Task: estimate the r2SCAN+rVV10 result for the etch step (*Ge)2(*GeH)Ge• + CCl4(g) → (*Ge)2(*GeH)GeCl + CCl3(g) (the dangling bond taking Cl from CCl4) on Ge(100)-2×1 with the dangling bond of every dimer atom saturated by one H (1.28 nm² cell).
Answer: ΔE_ZPE, adsorbed reactant to TS -0.01 eV, ΔZPE (separated reactants → TS) -0.01 eV, zero-point energy term in the adsorption energy of the pre-reaction complex 0 eV and zero-point vibrational energy (ZPVE) correction to the reaction energy, with reactants and products at infinite separation -0.02 eV

Q: What does r2SCAN+rVV10 give for the reaction O-SiH2Me* + O3 → O-SiHMe(OOOH)* (oxidant's insertion; following O-H* + SiH3Me → O-SiH2Me* + H2; the grafted Si is bonded to one O of the surface) on α-cristobalite SiO2(101) with single silanols (one OH per surface Si) at 4.9 per nm² (1.63 nm² cell)?
A: The change in activation energy on including ZPE, with the adsorbed state as the initial state is -0.07 eV, the ZPE(TS) − ZPE(separated reactants) is -0.03 eV, the ZPE shift of the initial-state adsorption energy (before reaction) is 0.03 eV and the ZPE correction to the reaction energy, separated reactants → product is 0.19 eV.

Q: What does r2SCAN+rVV10 give for the etch step H2O2(g) → H2O (near the surface, with no covalent bond to it) + O (on the site's own Si and its neighbour Si), with the surface's Si-Si (the named bond) parted (the first reaction of H2O2 near the Si-Si chain bond of (*Si)(*SiH)Si(OH)2; once the site has reacted with 1 H2O) on Si(110):H (1 H per top Si) (1.25 nm² cell)?
A: The ΔE_ZPE, adsorbed reactant to TS is -0.07 eV, the ΔZPE (separated reactants → TS) is 0.01 eV, the zero-point energy term in the adsorption energy of the pre-reaction complex is 0.08 eV and the zero-point energy correction to the reaction energy relative to the separated reactants is 0.04 eV.

Q: What does r2SCAN+rVV10 give for the reaction N-H* + VCl4 → N-VCl3* + HCl (first ligand exchange) on beta-Si3N4 (0001) surface, 6.0 NH2/nm² + 6.0 NH/nm² (1.50 nm² cell)?
A: The change in activation energy on including ZPE, with the adsorbed state as the initial state is -0.20 eV, the ZPE(TS) − ZPE(separated reactants) is -0.15 eV and the ZPE shift of the initial-state adsorption energy (before reaction) is 0.05 eV.

Task: estimate the r2SCAN+rVV10 result for the reaction AsH* → As* + H* (decomposition of an adsorbed fragment; the group's H moves to a surface Si atom that is two bonds from its site) bridging the two atoms of one dimer (Si and Si) on otherwise clean pseudomorphic Si0.5Ge0.5(001)-2×1 on Si (−2.0% in-plane strain) (2.36 nm² cell) (remark: one random arrangement of the alloy).
Answer: ΔZPE‡ -0.07 eV and ZPE(final state) − ZPE(initial state) 0.02 eV